- monoclinic lead palladium cobalt oxide (PbPdCo2O4) [P2/m], uniaxially strained by -0.75% along [010]: PBEsol electronic density of states near the Fermi level (within about 0.2 eV) 0.310 states/eV per atom, E(ε) − E(0) 0.596 meV/atom, uniaxial stress (tension positive) -2.054 GPa
- orthorhombic SnAsGe2 [Pmm2], at 4 gigapascals: LDA (remark: doubtful) electronic density of states near the Fermi level (within about 0.2 eV) 0.362 states/eV per atom